| Crystal | Symmetry | Case | Theory | Remark | Result |
|---|---|---|---|---|---|
| bare Ti(0001) | - | O atom (in C3H7O; bonded to C, and to 3 Ti of the surface) of reacted iPrOH (split into C3H7O (on Ti) and H (on Ti)), coverage 0.84 per nm² | r²SCAN+rVV10 | other products may be lower | bond length O-C 1.46 Å; shortest bond length O-Ti (to the surface) 2.00 Å; longest bond length O-Ti (to the surface) 2.15 Å; height above the adsorbate-free surface's top heavy atom 1.3 Å |
| (Mg,W)-codoped Hf0.5Zr0.5O2 in the non-polar Pbcn phase, with Mg on 3.12% and W on 3.12% of cation sites | - | stress-free, one quasi-random Hf15Zr15MgWO64 cell | PBEsol | not checked against measurements | energy relative to the polar Pca21 phase 65.2 meV per formula unit |
| cubic silicon (Si) | Fd-3m | Pd dopant on the Si lattice site at the positive (interstitial) Frank partial, Burgers vector 1/3⟨111⟩, line along ⟨110⟩, fault plane (111), core structure: 5/7 ring, with every atom fourfold, one defect per 15.4 Å of line | HSE06 on r²SCAN geometries | the same calculation in r2SCAN missed its lab check | binding energy to the dislocation (positive if they attract, Fermi level 0.19 eV above the valence band) 1.67 eV; binding energy to the dislocation (positive if they attract, Fermi level 0.8 eV above the valence band) 1.86 eV |
| hexagonal indium(III) nitride (InN) | P6_3mc | wurtzite structure, in shear on (0001) along [1-100], other stresses relaxed | RPBE | - | true shear stress (at 38.5% shear strain) 9.68 GPa |
| Ce substituting for Hf at the 180° domain wall on (010) in ferroelectric orthorhombic (Pca2_1) Hf0.5Zr0.5O2 | - | with the tetragonal pattern kept and the polar layers in register, cations ordered in planes that alternate along c, charge 0, defect at (0, 0, 0) of the non-polar parent's cell, one defect per 53 Å² of wall | LDA on r²SCAN+rVV10 geometries | not checked against measurements | size of its energy difference between the two domains 0.000 eV |
| α-cristobalite SiO2(101) with single silanols (one OH per surface Si) at 4.9 per nm² | - | reaction O-MoCl4* + H2O2 → O-MoCl3(OOH)* + HCl (co-reactant's ligand exchange; following O-H* + MoCl5 → O-MoCl4* + HCl; the grafted Mo is bonded to one O of the surface), 1.63 nm² cell | transition-state theory on HSE06-D3(BJ)//r²SCAN+rVV10 | r2SCAN+rVV10 missed its lab check on barriers; a lower path may exist; the products lie above the transition state; the saddle may be that of another motion | log10 of the rate of crossing the barrier in s⁻¹ (from the gas at 1 Torr, per free site, 100 °C) 1.4; log10 of the rate of crossing the barrier in s⁻¹ (from the gas at 1 Torr, per free site, 200 °C) 1.4; log10 of the rate of crossing the barrier in s⁻¹ (from the gas at 1 Torr, per free site, 300 °C) 1.4; log10 of the rate of crossing the barrier in s⁻¹ (from the gas at 1 Torr, per free site, 400 °C) 1.5; log10 of the rate constant of crossing the barrier in s⁻¹ (from the adsorbed state, 100 °C) 2.1; log10 of the rate constant of crossing the barrier in s⁻¹ (from the adsorbed state, 200 °C) 4.6 |
| wurtzite GaN | P63mc | Fe on Ga's site next to interstitial Be, charge 0, Cs symmetry, further mode above the host's phonon bands: the 2nd highest of 2, largest on an N with 1 Fe and 3 Ga as neighbours | r2SCAN | - | harmonic wavenumber 868 cm-1 |
| release of adsorbed cyclopentadienyl and SiI2 from cyclo[CH(SiI2)CHCHCHCH]* on Si-terminated ZrSi2(021) (axis setting c < a < b) | - | - | r²SCAN+rVV10//rev-vdW-DF2 | not checked against measurements | reaction energy (each species adsorbed separately) -0.53 eV |
| OH-terminated amorphous Al2O3 (7.2 OH nm⁻²) | - | surface Al atom (bonded to 4 O; 3.0 Å below the adsorbate-free surface's top heavy atom) beside the adsorbed product of the step O-H* + InMe3 → O-InMe2* + CH4, coverage 0.90 per nm² | r²SCAN ΔSCF on r²SCAN+rVV10 geometries | its lab check passed, but had no case like this; one small patch, and a learned potential made the glass; the surface is metastable, as it has a lower form; the product may have lower forms | core-level Al 2p3/2 binding-energy shift (relative to the substrate's own line) 0.44 eV; initial-state part of the Al 2p3/2 shift (relative to the substrate's own line) 0.30 eV; final-state (screening) part of the Al 2p3/2 shift (relative to the substrate's own line) 0.14 eV |
| the aqueous oxidation of the Ge-Si bond of Ge(SiH3)(OH)2-SiH3 (a cluster model of SiGe) by H2O2 | - | no further explicit waters, etchant at 1 mol/L, multistep oxidation | ωB97M-V/C-PCM//B3LYP-D4 | this method missed its lab check | Gibbs energy of the third intermediate relative to the separated reactants (with the bond broken and nothing in its place, 25 °C) 27.5 kJ/mol; Gibbs energy of the fourth transition state relative to the separated reactants (Ge-O forms, O-O breaks and H transfer, 25 °C) 79.1 kJ/mol; Gibbs energy of the product complex relative to the separated reactants (25 °C) -449.2 kJ/mol |
| Pt/Rh(111) (single adatom, B step, triangular microfacet) | - | - | PBEsol | - | distance to the nearest Rh atom (at the step's foot) 2.56 Å; Bader charge (at the step's foot) -0.26 e; magnitude of its Hirshfeld spin moment (at the step's foot) 0.00 μB |
| free-standing 6-cation-layer film of hexagonal P-3m1 La2O3 with (01-11) faces | - | indexed on a 3.9 × 3.9 × 6.1 Å cell, 2×1 cell, with 3 NH3 taken up on each face per 55 Å² cell | r²SCAN+rVV10 | not checked against measurements | effective coordination number in cation layer 1 (counted from the surface, mean of both faces) 5.9; effective coordination number in cation layer 2 (counted from the surface, mean of both faces) 6.0; effective coordination number in cation layer 3 (counted from the surface, mean of both faces) 5.9 |
| Ti substituting for Al at the Σ5 (210)[001] symmetric tilt grain boundary in NiAl with the CsCl structure | - | substituting for Al 3.5 Å from the boundary plane, one solute atom per 0.73 nm² | r2SCAN | not checked against measurements | segregation energy from a substitutional site in bulk NiAl (negative if bound) 0.05 eV |
| monoclinic HfO2(-111) hydroxylated to 2.3 bridged and 2.3 terminal OH groups/nm² | - | surface Hf atom (bonded to 6 O, and to O of the adsorbate; 1.8 Å below the adsorbate-free surface's top heavy atom; one of 3 alike) beside intact adsorbed Ti(OMe)4, coverage 0.76 per nm² | PBEsol ΔSCF on r²SCAN+rVV10 geometries | its lab check passed, but had no case like this; a bond of the surface opens; less sure for a transition metal in a compound | core-level Hf 4f7/2 binding-energy shift (relative to the substrate's own line) 0.16 eV |
| tetragonal hafnium orthosilicate (HfSiO4) | I4_1/amd | substitutional N impurity at the O site neighboring a substitutional N impurity at the O site, in its lowest form at each charge | r2SCAN | the pair may not be bound; not checked against measurements | lowest principal value of the elastic dipole (positive if it expands the crystal) (charge -2, Fermi level at the valence band top) 8.1 eV; middle principal value of the elastic dipole (positive if it expands the crystal) (charge -2, Fermi level at the valence band top) 9.3 eV; highest principal value of the elastic dipole (positive if it expands the crystal) (charge -2, Fermi level at the valence band top) 15.4 eV |
| N vacancy with 2 H atoms added near the interface between Al2SiO5 and GaN(0001) | - | 1.5 Å into the GaN from interface 1, the Ga face, (0001), of GaN against Al2SiO5 | HSE06 | one site in one model; the passivant doesn't stay bonded at the defect; the defect moves or rebonds away from this site | net spin moment (charge state +4) 1 μB; largest Hirshfeld spin of one atom, on Ga (charge state +4) 0.45 μB |
| Si dangling bond backed by two O and one Si near the SiO2/Si(111) interface | - | 1.4 Å into the amorphous SiO2 from interface 1, total charge 0, reaction: Si• + HCl → Si-Cl + H | r2SCAN | one path at one site in one model; the released atom ends up bonded, not free; not checked against measurements | energy of the final state relative to the neutral dangling bond alone and HCl in the gas -1.00 eV |
| the reaction Sc(N(CH3)2)* → Sc(CH3NCH2)* + H* on Sc/Si-terminated ScSi(010) (axes c < a < b) | - | - | RPBE//rev-vdW-DF2 | this method puts whole depositions too far uphill | reaction energy (each species adsorbed separately) -0.33 eV |
| adsorbed Si2H6 on the mixed Ru/Si-terminated (110) surface of CsCl-type RuSi with a precoverage of 13.4 O atoms per nm² | - | 0.97 nm² cell | rev-vdW-DF2 | the surface itself rearranges; it may split as it lands; the layer has a lower arrangement that the search missed; may include a further rebuilding of the surface | net Bader charge on the adsorbate 0.03 e; work function change on adsorption 0.00 eV; highest harmonic wavenumber of the adsorbate 2174 cm-1 |
| DB_Si (back-bonded to 1 Ge + 1 O + 1 Si) in the near-interface region of SiO2/Si0.5Ge0.5(001) with Si0.5Ge0.5 strained in plane to Si | - | 0.7 Å into the Si0.5Ge0.5 from interface 2, total charge 0, reaction: Si-H + H′2 → Si-H′ + HH′ | HISS | one path at one site in one model; the products have a lower arrangement; the same calculation in HSE06 missed its lab check | reverse barrier 1.60 eV |
| cubic ordered Mg0.25Zn0.75Se | P-43m | substitutional In impurity at the Zn site, an ordered alloy, in the growth that favours it most, with chemical potentials relative to the elements of -0.48 eV for In and -0.82 eV for Zn | r²SCAN with HSE06 band edges | not checked against measurements | formation energy with Fermi level at valence band top (charge +1) -1.37 eV; formation energy with Fermi level at valence band top (charge -1) 4.03 eV; formation energy with Fermi level in mid gap -0.05 eV |
| cubic ordered AlSb0.75As0.25 | P-43m | substitutional H impurity at the Sb site, an ordered alloy | r²SCAN+rVV10 with HSE06 band edges | spin-orbit coupling matters here, and is left out; a charge may not be stable | transition level above valence band (0/-1) 1.24 eV; transition level below conduction band (0/-1) 0.18 eV; transition level above valence band (-1/-2) 1.25 eV; transition level below conduction band (-1/-2) 0.18 eV |
| Zn on Ru's site in amorphous Ru50Zr50 | - | mean over sites | r2SCAN | not checked against measurements; a learned potential made the glass; some hops differ from the host atom's; sites were chosen for an easy hop of the host's atom | binding energy to a neighbouring Ru vacancy (positive if they attract) -0.15 eV |
| amorphous Ga-Zn-O with Ga:Zn = 1:2 | - | O atom (bonded to 1 Ga and 2 Zn; 2.95 Å from the defect) at an O vacancy (charge 0; the missing O was bonded to 1 Ga and 2 Zn; nearest metals Zn at 1.6 Å, Zn at 1.6 Å, Ga at 1.6 Å, Zn at 3.3 Å and Zn at 3.4 Å) | r2SCAN | such values missed their lab check; a learned potential made the glass; the sign means little, as η is near 1 | quadrupole coupling C_Q of ¹⁷O 4.39 MHz; field-gradient asymmetry η 0.98 |